Mg2ZrRh4Ge [P4/mmm] / MACE-MPA-0 (machine-learned potential) / C44: 79.48 GPa / VRH Poisson's ratio: 0.327 / polycrystalline P-wave velocity: 5.412 km/s / transverse sound velocity vt of the polycrystalline aggregate: 2.743 km/s / Debye characteristic temperature from elastic data: 368.4 K
cubic SnGe5N8 [F-43m] / hybrid DFT (HSE06) / C44: 216.3 GPa / VRH Poisson's ratio: 0.240 / empirically estimated Vickers hardness: 23.11 GPa / polycrystalline P-wave velocity: 8.119 km/s / transverse sound velocity vt of the polycrystalline aggregate: 4.746 km/s / Debye characteristic temperature from elastic data: 718.6 K
tetragonal Ru4Co3 [I4/mmm] / PET-OMat-S (machine-learned potential) / C44: 193.3 GPa / VRH Poisson's ratio: 0.240 / polycrystalline P-wave velocity: 6.065 km/s / transverse sound velocity vt of the polycrystalline aggregate: 3.547 km/s / Debye characteristic temperature from elastic data: 503.9 K
trigonal Hg5ZnSe3Te3 [P3m1] / Stillinger-Weber (force field) / C44: 16.07 GPa / VRH Poisson's ratio: 0.340 / polycrystalline P-wave velocity: 3.033 km/s / transverse sound velocity vt of the polycrystalline aggregate: 1.493 km/s / Debye characteristic temperature from elastic data: 160.8 K
BaLaAlO4 [I4mm] / PET-OMat-S (machine-learned potential) / C44: 70.24 GPa / VRH Poisson's ratio: 0.273 / polycrystalline P-wave velocity: 5.989 km/s / transverse sound velocity vt of the polycrystalline aggregate: 3.348 km/s / Debye characteristic temperature from elastic data: 461.3 K
hexagonal La2AuHgSi2 [P-6m2] / SevenNet-0 (machine-learned potential) / C44: 21.81 GPa / VRH Poisson's ratio: 0.377 / polycrystalline P-wave velocity: 3.460 km/s / transverse sound velocity vt of the polycrystalline aggregate: 1.537 km/s / Debye characteristic temperature from elastic data: 177.6 K
rhombohedral Mg3Zn4STe6 [R3m] / MACE-MPA-0 (machine-learned potential) / C44: 14.37 GPa / VRH Poisson's ratio: 0.322 / polycrystalline P-wave velocity: 3.888 km/s / transverse sound velocity vt of the polycrystalline aggregate: 1.991 km/s / Debye characteristic temperature from elastic data: 213.0 K
tetragonal Ag2CoNiAl4 [P4mm] / PET-OMat-S (machine-learned potential) / C44: 25.93 GPa / VRH Poisson's ratio: 0.372 / polycrystalline P-wave velocity: 4.921 km/s / transverse sound velocity vt of the polycrystalline aggregate: 2.223 km/s / Debye characteristic temperature from elastic data: 307.7 K
rhombohedral Ru3NiCo3 [R3m] / PET-OMat-S (machine-learned potential) / C44: 108.6 GPa / VRH Poisson's ratio: 0.260 / polycrystalline P-wave velocity: 5.951 km/s / transverse sound velocity vt of the polycrystalline aggregate: 3.389 km/s / Debye characteristic temperature from elastic data: 485.9 K
rhombohedral La2CoAlO6 [R-3] / MACE-MPA-0 (machine-learned potential) / C44: 29.19 GPa / VRH Poisson's ratio: 0.395 / polycrystalline P-wave velocity: 5.239 km/s / transverse sound velocity vt of the polycrystalline aggregate: 2.184 km/s / Debye characteristic temperature from elastic data: 324.8 K
hexagonal NbPtIn [P-62m] / MACE-MPA-0 (machine-learned potential) / C44: 55.59 GPa / VRH Poisson's ratio: 0.372 / polycrystalline P-wave velocity: 4.067 km/s / transverse sound velocity vt of the polycrystalline aggregate: 1.837 km/s / Debye characteristic temperature from elastic data: 236.3 K
tetragonal Fe2CoB2 [P4/mbm] / SevenNet-0 (machine-learned potential) (remark: doubtful: it relaxed to a cell whose proportions differ from the given one's by over 8%) / C44: 136.9 GPa / VRH Poisson's ratio: 0.315 / polycrystalline P-wave velocity: 7.340 km/s / transverse sound velocity vt of the polycrystalline aggregate: 3.817 km/s / Debye characteristic temperature from elastic data: 620.4 K
tetragonal VPt3Zn2 [P4/mmm] / SevenNet-l3i5 (machine-learned potential) / C44: 63.97 GPa / VRH Poisson's ratio: 0.356 / polycrystalline P-wave velocity: 4.072 km/s / transverse sound velocity vt of the polycrystalline aggregate: 1.924 km/s / Debye characteristic temperature from elastic data: 264.0 K
tetragonal LiMg2AlSe4 [I-4] / SevenNet-l3i5 (machine-learned potential) / C44: 21.08 GPa / VRH Poisson's ratio: 0.323 / polycrystalline P-wave velocity: 4.254 km/s / transverse sound velocity vt of the polycrystalline aggregate: 2.177 km/s / Debye characteristic temperature from elastic data: 247.5 K
Sn2Cd2SeTe3 [I4/mmm] / PET-OMAD-S (machine-learned potential) / C44: 13.88 GPa / VRH Poisson's ratio: 0.299 / polycrystalline P-wave velocity: 3.339 km/s / transverse sound velocity vt of the polycrystalline aggregate: 1.789 km/s / Debye characteristic temperature from elastic data: 196.7 K
Y3Ni2Zn3 [P-62m] / MACE-MPA-0 (machine-learned potential) / C44: 40.32 GPa / VRH Poisson's ratio: 0.328 / polycrystalline P-wave velocity: 4.137 km/s / transverse sound velocity vt of the polycrystalline aggregate: 2.093 km/s / Debye characteristic temperature from elastic data: 258.4 K